Calculated properties

compound & space group & case & functional & remark & result \\
\hline
InN (indium nitride) & - & As replacing In, charge +2, no free-carrier scattering, 1e20 defects/cm³, 300 K, relaxation-time approximation & r2SCAN + T-matrix and Boltzmann transport & this method missed its lab check on dopants that give free carriers; the defect's scattering is probably a little low & phonon frequency (below which 50% of the heat is carried) 1.6 THz; phonon mean free path (below which 50% of the heat is carried) 440 nm \\
a free-standing (101) film of 5 cation layers cut from tetragonal (P42/nmc) HfO2 & - & indexed on a 3.6 × 3.6 × 5.2 Å cell, at +1.5% biaxial strain, bare & PBEsol on r2SCAN+rVV10 geometries & not checked against measurements & energy of the equally strained crystal that it was cut from relative to the bulk monoclinic (P21/c) phase without strain 144.7 meV per cation \\
rutile tin dioxide & P4$_2$/mnm, no. 136 & complex formed by F replacing O and the Sn vacancy, charge -2, spin 1/2, about C1 symmetry, nucleus: O with 2 Sn at 2.07 to 2.10 Å, with the most spin & r2SCAN on HSE06 geometries & - & quadrupole coupling eQVzz/h of ¹⁷O -12.9 MHz; net spin on the atom (in its Voronoi cell) 0.847 electrons \\
wurtzite AlN & P63mc & P on N's site, neutral, 1e20 defects/cm³, averaged over directions & HSE06 (partly with r2SCAN force constants) + T-matrix and Boltzmann transport & the same calculation in r2SCAN missed its lab check & lattice thermal conductivity at 200 K 296 W/(m K); lattice thermal conductivity at 400 K 137 W/(m K); lattice thermal conductivity at 600 K 92.8 W/(m K) \\
gas-phase ion-pair process e⁻ + MoO(NH$_2$) → MoO⁺ + NH$_2$⁻ + e⁻ & - & - & r2SCAN-D4//ωB97X-D3(BJ) & not checked against measurements; a ground state's spin is unsure & thermochemical threshold energy at 0 K 11.03 eV \\
one Ne atom on free-standing monolayer h-BN with a single N vacancy & - & the relaxed defect's two sides differ, and one is called the upper, in its physisorption well on the upper side & HSE06-D3(BJ) on r2SCAN+rVV10 geometries & - & net spin moment 1 μB; calculated gap between the filled and empty levels at Γ (in a periodic sheet of 71 atoms) 1.85 eV \\
the gas-phase dissociative ionization e⁻ + Al(SiH3) → Al⁺ + SiH3 + 2 e⁻ & - & - & r2SCAN-D4//ωB97X-D3(BJ) & not checked against measurements & thermochemical threshold energy at 0 K 8.37 eV \\
CuAu-type InGaAs$_2$ & - & Ga vacancy, net spin 0 μB at charge -1 and 1 μB at charge -2 & DFT (r2SCAN) & the spin is unsure; may be a broken-symmetry spin state; depends on the cell's size; such barriers missed their lab check, and real ones can be far lower & classical capture barrier from the configuration-coordinate curves (electron capture at charge -1) 0.00 eV \\
polar dissociation of an isolated CF$_3$CHFCF$_3$ molecule to CF$_3$CHFCF$_2$⁺ and F⁻ by electron impact & - & parent molecule: 1,1,1,2,3,3,3-heptafluoropropane & ωB97M-V//ωB97X-D3(BJ) & not checked against measurements & thermochemical threshold energy at 0 K 10.59 eV \\
Ru(C2H5)F4* → RuF4* + C2H5* on Al-terminated RuAl(100) & - & - & optB88-vdW//rev-vdW-DF2 & the same calculation in rev-vdW-DF2 missed its lab check; only an estimate, as no saddle converged & activation barrier from the adsorbed reactant 1.73 eV \\
conversion of the ring species cyclo[C(CH$_2$CH$_3$)CH$_2$CH$_2$CH$_2$CH]* to cyclo[C(CH$_2$CH$_3$)CH$_2$CH$_2$CHCH]* with release of H* onto Ru(10$\bar{1}$1) & - & - & RPBE//rev-vdW-DF2 & - & activation barrier from the adsorbed reactant 0.31 eV; energy of the transition state relative to the gas-phase reactant 0.38 eV \\
Zn-substituted polar orthorhombic ZrO$_2$ with Zn on 3.12% of cation sites and 1.56% of the O sites vacant to compensate it & - & stress-free, one quasi-random Zr31ZnO63 cell, uniform polarization reversal with the polar and spacer layers swapping roles & HSE06 on r2SCAN+rVV10 geometries & not checked against measurements & switching barrier 36.7 meV per formula unit \\
gaseous SiF2I & - & name: difluoroiodosilyl radical & CCSD(T)//ωB97X-D3(BJ) & not checked against measurements & vertical ionization energy 9.19 eV; vertical electron affinity 1.93 eV; adiabatic electron affinity 2.87 eV; anion vertical detachment energy 3.52 eV \\
amorphous phase of SiO$_2$ & - & reaction Si-O + H2O → Si-OH + H-O of one molecule with one Si-O bond, at one 1.61 Å bond picked for a low transition state, with the attacked Si bonded to 4 O, and the leaving O to 2 Si at an angle of 132° to the bond & r2SCAN on r2SCAN+rVV10 geometries & barely checked against measurements; a learned potential made the glass; probably about 0.2 eV too low, to judge by coupled cluster on molecules; a higher saddle may lie on the way & transition-state energy (relative to the free gas and the empty glass) 0.56 eV; activation barrier (from the molecule's lowest state beside the bond) 0.81 eV \\
TiCl$_2$I⁻ + Cl dissociation channel of isolated TiCl$_3$I⁻ & - & - & ωB97M-V//ωB97X-D3(BJ) & not checked against measurements; unsure, as CCSD(T) disagrees & dissociation energy at 0 K 4.42 eV \\
solid molybdenum formation via MoI$_4$(g) + 4/3 SiH$_3$CH$_3$(g) → Mo(s) + 4/3 SiI$_3$CH$_3$(g) + 2 H$_2$(g) & - & - & r2SCAN+rVV10//rev-vdW-DF2 & this method missed its lab check, putting depositions too far uphill & electronic reaction energy -1.70 eV; reaction free energy with each gas at 1 bar (200 °C) -2.07 eV; reaction free energy with each gas at 1 bar (300 °C) -2.14 eV; reaction free energy with each gas at 1 bar (400 °C) -2.21 eV \\
amorphous In-Ga-Zn oxide (In:Ga:Zn = 1:1:2) & - & H atom (of a hydroxyl; nearest O at 0.969 and 2.40 Å; its O has Zn at 2.08 Å (which has 5 O), Zn at 2.10 Å (4 O), In at 2.35 Å (3 O)) at interstitial H (charge -1; as a hydroxyl; nearest metals Zn at 2.3 Å, Zn at 2.5 Å, Zn at 2.6 Å, In at 2.9 Å and Zn at 2.9 Å) & HSE06 on r2SCAN geometries & such values missed their lab check, which had only other elements; a learned potential made the glass; it may ionize in a larger cell; metals trap two of the electrons, and in HSE06 such forms are almost never as stable as charge +1; includes a lasting rearrangement of the glass & quadrupole coupling C_Q of ²H 0.296 MHz; field-gradient asymmetry η 0.03 \\
SiC (silicon carbide) & P6$_3$mc, no. 186 & 4H polytype, in biaxial tension in (10-10), equal strains in the plane, free along its normal & DFT (r2SCAN) & - & distance between the Si-C neighbours that the load stretches most (at 0% biaxial strain) 1.894 Å; distance between the Si-C neighbours that the load stretches most (at 0.8% biaxial strain) 1.907 Å; distance between the Si-C neighbours that the load stretches most (at 2% biaxial strain) 1.928 Å; distance between the Si-C neighbours that the load stretches most (at 4% biaxial strain) 1.964 Å; distance between the Si-C neighbours that the load stretches most (at 6% biaxial strain) 2.004 Å; distance between the Si-C neighbours that the load stretches most (at 8% biaxial strain) 2.046 Å \\
amorphous Si$_3$N$_4$ surface with 4.3 NH$_2$ nm⁻² and 4.3 NH nm⁻² & - & reaction Mo(NMe2)4 → MoC8H24N4* (in which the surface's N-Si bond parts; Mo(NMe2)4 = tetrakis(dimethylamido)molybdenum), 1.16 nm² cell & optB88-vdW//r2SCAN+rVV10 & not checked against measurements; a structure isn't fully relaxed; its edge-sharing tetrahedra may be unusually reactive; one patch of a glass that a learned potential made; other bonds change too; the slab has a lower form & reaction energy (from the separated reactants to the adsorbed products) -1.44 eV \\
clean (100) facet of the cubic polymorph of TaN (distorted structure) & - & Cl atom (bonded to Hf, and to Ta of the surface; one of 4 alike) of intact adsorbed HfCl4, coverage 0.65 per nm² & PBEsol ΔSCF on r2SCAN+rVV10 geometries & its lab check passed, but had no case like this; the thin slab distorts; the surface is metastable, as it has a lower form; the slab is probably too thin, so it may be 0.4 eV off & core-level Cl 2p3/2 binding energy (from the Fermi level, calibrated to one measured line) 199.84 eV \\
AlAs (aluminum arsenide) & - & Li replacing Al, charge -2, no free-carrier scattering, 1e20 defects/cm³ & r2SCAN + T-matrix and Boltzmann transport & this method missed its lab check on dopants that give free carriers; the change in the bonds probably reaches beyond the atoms calculated & mean phonon-defect scattering rate from the mass change alone (0.5 THz) 0.0011 ns⁻¹; mean phonon-defect scattering rate from the mass change alone (1 THz) 0.019 ns⁻¹; mean phonon-defect scattering rate from the mass change alone (1.5 THz) 0.11 ns⁻¹; mean phonon-defect scattering rate from the mass change alone (2 THz) 0.43 ns⁻¹; mean phonon-defect scattering rate from the mass change alone (3 THz) 4.3 ns⁻¹; mean phonon-defect scattering rate from the mass change alone (4 THz) 6.9 ns⁻¹ \\
bare TiN(100) surface & - & reaction BuPO3H2 → O2P(OH)Bu* + H* (by O-H scission, with the H going to the surface's N; BuPO3H2 = butylphosphonic acid), 1.16 nm² cell, gas at 10 Pa & transition-state theory on optB88-vdW//r2SCAN+rVV10 & r2SCAN+rVV10 missed its lab check on sticking probabilities; no saddle was found; the adsorbed molecule has all but reacted; the product can fall back, so it assumes a further step that takes 1 s & log10 of the net rate per site in s⁻¹, ignoring competing reactions (150 °C) 4.3; log10 of the net rate per site in s⁻¹, ignoring competing reactions (250 °C) 4.3; log10 of the net rate per site in s⁻¹, ignoring competing reactions (350 °C) 3.9; log10 of the net rate per site in s⁻¹, ignoring competing reactions (450 °C) 1.5 \\
argon–tellurium neutral-atom pair in isolation & - & lowest electronic state found, classical scattering by the repulsive part of the potential, by centre-of-mass energy & scalar-relativistic CCSD(T) & not checked against measurements & momentum-transfer cross section (at 100 eV) 4.80 Å²; momentum-transfer cross section (at 300 eV) 2.84 Å²; momentum-transfer cross section (at 1000 eV) 1.42 Å²; momentum-transfer cross section (at 3000 eV) 0.690 Å² \\
gas-phase reaction ZrCpMe3 → ZrCpMe2 + Me & - & - & PBE0-D3(BJ) & not checked against measurements & bond dissociation enthalpy at 298 K 293.3 kJ/mol; reaction entropy at 298 K and 1 bar 155 J/(mol K) \\
N vacancy in a stack of amorphous HfO2 and amorphous SiO2 between TiN(001) electrodes with 1.7 more O per nm² & - & in the electrode's outer plane at interface 1 (with the amorphous HfO2), at a site bonded to 5 Ti, 8.6×10¹³ per cm² & hybrid DFT (HSE06) & one site in one model; not checked against measurements & formation energy at the electrode's Fermi level (against N2 molecules) 2.57 eV \\
InCl$_2$(H$_2$O)-PH$_2$(aq) & - & before any attack on the bond shown by the dash & B3LYP-D4/C-PCM & - & In-P distance (bond to the leaving group) 2.500 Å \\
cyclo[CH(SiH2)CHCHCHCH] adsorbed on Si-terminated C49-TiSi2(021) (axes a < c < b) & - & - & rev-vdW-DF2 & - & shortest bond from adsorbate Si to surface Si 2.66 Å; shortest bond from adsorbate Si to surface Ti 2.72 Å; shortest bond from adsorbate H to surface Ti 1.93 Å; shortest bond from adsorbate C to surface Si 1.95 Å; longest Si-H bond length within the adsorbate 1.62 Å; Si-C bond length within the adsorbate 1.96 Å \\
O-O dimer formed by self-trapped holes (peroxide, defect charge +2) in an amorphous oxide with cation ratio In:Ga:Zn = 3:1:2 & - & on atoms within a few Å of an O site at the top of the valence band, originally bonded to Zn at 1.93 Å, Zn at 1.95 Å, Zn at 2.12 Å, In at 2.22 Å & DFT (r2SCAN) & a learned potential made the glass; not checked against measurements, and a related check on crystals missed; a single hole may be bound too weakly; one site in one model; the holes would rather be in the valence band & transition level below conduction band (+2/+1) 1.34 eV; transition level above valence band (+2/+1) -0.24 eV \\
wurtzite AlN co-doped with Li (8.33% of cation sites) and P (8.33% of cation sites) & - & stress-free, one quasi-random Al40Li4P4N48 cell & DFT-LDA & - & longitudinal sound speed along c at open circuit 9.64 km/s \\
phosphorus-doped oxide (PSG) with 1 P per 8 Si (Si$_{32}$P$_4$O$_{74}$ cell) & - & reaction Si-O + HF → Si-F + H-O of one molecule with one Si-O bond, at one 1.62 Å bond picked for a low transition state, with the attacked Si bonded to 4 O, and the leaving O to 2 Si at an angle of 132° to the bond & transition-state theory on r2SCAN+rVV10 & not checked against measurements; the glass is a bond-switching model; no tunnelling or back reaction & log10 of the prefactor in s⁻¹ (including the zero-point term, 900 °C) 12.4 \\
amorphous In-Ga-Zn oxide (In:Ga:Zn = 2:1:3) & - & Zn atom (bonded to 3 O; 3.29 Å from the defect) at interstitial H (charge -1; as H on metal; nearest metals In at 1.8 Å, In at 2.5 Å, In at 2.9 Å, In at 3.2 Å and Zn at 3.3 Å) & HSE06 on r2SCAN geometries & such values missed their lab check; a learned potential made the glass; usually not the lowest form at this charge & quadrupole coupling C_Q of ⁶⁷Zn 49.7 MHz \\
gas-phase reaction As(SiMe3)Cl2 → AsCl2 + SiMe3 & - & - & CCSD(T)//PBE0-D3(BJ) & - & bond dissociation enthalpy at 298 K 267.9 kJ/mol \\